## monoclinic potassium peroxide (#12)
r2SCAN+rVV10 results
magnetization M: 0.00 μB per atom

## hexagonal Sc6Rh4Sn (#187)
r2SCAN, for the best-conducting or the mean polarisation results
remark: above a zero of ε1 at 0.65 eV that is too damped to count
lowest plasmon excitation energy (polarization-averaged or polarized along the best-conducting direction): 12.08 eV

## orthorhombic KCuTiTe3 (#20)
DFT-HSE06 results
computed Eg (direct): 1.60 eV

## orthorhombic LiBaSrAu (#59)
DFT-r2SCAN results
magnetization M: 0.00 μB per atom

## rhombohedral B4SeS3 (#166)
r2SCAN+rVV10, averaged at 300 K results
average hole effective mass: 0.59 m0

## Sn2TeI2 (R-3m)
rev-vdW-DF2 results
magnetization M: 0.00 μB per atom

## orthorhombic Y3In5 (#63)
DFT-r2SCAN results
ΔEf: -0.62 eV/atom

## hexagonal Rb2Au3Te3 (#189)
linear response in r2SCAN results
r2SCAN electron-phonon coupling strength: 0.27

## hexagonal HfZr2 (#191)
PET-OMAD, quasi-harmonic to first order (on a structure that the potential relaxed and DFT didn't) results
mean linear thermal expansivity at 300 K calculated with a machine-learned force field (MLFF): 9.5 10⁻⁶/K
average coefficient of linear thermal expansion between 300 and 1000 K from a machine-learned interatomic potential: 9.6 10⁻⁶/K
average Grüneisen parameter at 300 K from a machine-learning potential: 1.41
linear thermal expansion coefficient along the a axis at 300 K from a machine-learning potential: 10.7 10⁻⁶/K
b-axis CTE at 300 K (ML potential): 10.7 10⁻⁶/K
MLIP-predicted c-axis CTE at 300 K: 6.9 10⁻⁶/K

## columbite iridium oxide
r2SCAN, from the optical spectrum results
free-carrier plasma energy: 2.56 eV

## CIPS (CuInP2S6) (Cc)
r2SCAN+rVV10 results
remark: without LO-TO splitting
top zone-centre optical mode: 581 cm-1

## LiIn3 (I4/mmm)
r2SCAN, from the optical spectrum results
free-carrier plasma energy: 7.20 eV

## rhombohedral La2InAlH12 (#148), temperature: 300, bands: hse06, carriers: holes, doping: 19
AMSET without the carriers' screening of phonons (r2SCAN's bands fitted to HSE06's, with spin-orbit coupling) results
polar optical phonon scattering rate of holes in the pure crystal at 300 K: 18.7 per ps

## monoclinic AgBi(IO3)4 (#9)
DFT-HSE06 results
computed bandgap: 3.76 eV

## orthorhombic germanium selenide
r2SCAN+rVV10 results
effective hole mass mh* along the direction of largest mass: 1.59 m0
VB1–VB2 splitting at the VBM: 0.94 eV
minimum CB to CB+1 separation ΔE_min around the CBM: 1.28 eV
minimum VB1–VB2 splitting over states near the VBM: 0.36 eV
energy separation between the CBM and the opposite-spin conduction band edge: 0.00 eV
energy separation between the VBM and the opposite-spin valence band edge: 0.00 eV

## trigonal barium zincate (#152)
r2SCAN+rVV10 results
hydrostatic piezoelectric coefficient dh: 0.0 pC/N
highest piezoelectric charge constant in shear: 23.6 pC/N
max. thickness-shear k²: 13.7 %